Computed values

| Formula | Symmetry | Theory | Remark | E_form [eV/atom] |
|---|---|---|---|---|
| La5NiSb3O16 | P-1 | PBE+U | - | -2.9 |
| HfWSi4 | F222 | DFT (PBE) | doubtful: it includes the strain energy of another functional's geometry | -0.3 |
| CsBi2 | Fd-3m | DFT (r2SCAN) | doubtful: it includes the strain energy of another functional's geometry | -0.3 |
| TiHf | R-3m | DFT (PBE) | doubtful: it includes the strain energy of another functional's geometry | 0.1 |